At the DFT-PBEsol level, intermetallic Ag7Au2Sn3 [P3m1] (on the lattice of Ag7Cu2Sn3) shows a N(E) within ~0.4 eV of E_F of 0.313 states/eV per atom.

At the GLLB-SC level, CsBaBi [P4/nmm] (at 3 GPa) shows an effective mass of electrons of 0.95 m_0.

Measurements on unstrained HfO2 (phase not stated) find a smallest direct gap of 5.9 eV. According to hybrid DFT (HSE06), the hafnium oxide HfO2 [Pbcn] (+1.5% uniaxial strain along [001]) has a calculated minimum vertical band gap of 6.402 eV, an E(ε) − E(0) of 1.911 meV per atom and an applied uniaxial stress (σ > 0 for tension) of 3.602 GPa.

At the DFT (r2SCAN) level, TiCo3Ni2 [Amm2] (remark: doubtful) shows a N(E) within ~0.2 eV of E_F of 0.843 states/eV per atom, a spin polarization near E_F of -44.28 % and a largest on-site spin moment of 1.818 μ_B.